With r²SCAN, we obtain for interstitial Ir in alpha-Al2O3 in R-3c (charge -1) a Bader charge on a single Al atom at 3.6 Å from the defect centre of 2.50 e.
Calculations on an As atom occupying an Al lattice site in wurtzite AlN (charge state -2) with r²SCAN yield a Bader charge on a single Al atom at 3.1 Å from the defect centre of 2.40 e, a mean Bader charge per atom for 3 Al atoms lying 3.2 Å from the defect center of 2.40 e, a Bader charge on a single N atom at 3.2 Å from the defect centre of -2.40 e, a Bader charge on a single N atom at 3.3 Å from the defect centre of -2.40 e, a Bader charge on a single Al atom at 3.3 Å from the defect centre of 2.40 e and a Bader charge on a single Al atom at 3.5 Å from the defect centre of 2.40 e.
With r2SCAN on r2SCAN+rVV10 geometries, we obtain for a surface Al atom (bonded to 6 Ni and 4 Al, and to C of the adsorbate; level with the adsorbate-free surface's top heavy atom) beside reacted ZnMe2 (split into CH3Zn (on Al and Ni) and CH3 (on Al and Ni)) on clean (110) surface of NiAl (at a coverage of 1.08/nm²) (remark: other products may be lower) a ground-state Bader charge of Al of 1.83 e and a Bader charge on core-ionised Al, counting the hole's positive charge of 0.26 e.